Computed values

compound, space group, theory, magnetization M [μB/atom]
PtFe15, Pm-3m, AM05, 2.3